## BaYCuTe2Se (Cmcm, orthorhombic)
r2SCAN+rVV10 results
RMS atomic displacement (Cu, a axis, 298 K): 0.160 Å
root-mean-square displacement of copper atoms along b at 298 K: 0.126 Å
rms thermal displacement of Cu atoms parallel to c at 298 K: 0.122 Å
RMS atomic displacement (Te, a axis, 298 K): 0.094 Å
root-mean-square displacement of tellurium atoms along b at 298 K: 0.093 Å
rms thermal displacement of Te atoms parallel to c at 298 K: 0.097 Å

## Li2HgGeSe4 (I-42m, tetragonal)
r2SCAN+rVV10 results
rms thermal displacement of Li atoms parallel to c at 298 K: 0.158 Å
u_rms of Li perpendicular to c at 298 K: 0.161 Å
rms thermal displacement of Hg atoms parallel to c at 298 K: 0.197 Å
u_rms of Hg perpendicular to c at 298 K: 0.151 Å
rms thermal displacement of Ge atoms parallel to c at 298 K: 0.117 Å
u_rms of Ge perpendicular to c at 298 K: 0.108 Å

## BaSrMgSi2O7 (P21)
r²SCAN results
RMS atomic displacement (Ba, a axis, 298 K): 0.085 Å
root-mean-square displacement of barium atoms along b at 298 K: 0.085 Å
rms thermal displacement of Ba atoms parallel to c at 298 K: 0.086 Å
RMS atomic displacement (Sr, a axis, 298 K): 0.085 Å
root-mean-square displacement of strontium atoms along b at 298 K: 0.092 Å
rms thermal displacement of Sr atoms parallel to c at 298 K: 0.085 Å

## SrMg2Pt (Cmcm, orthorhombic)
r²SCAN results
RMS atomic displacement (Pt, a axis, 298 K): 0.093 Å
root-mean-square displacement of platinum atoms along b at 298 K: 0.112 Å
rms thermal displacement of Pt atoms parallel to c at 298 K: 0.099 Å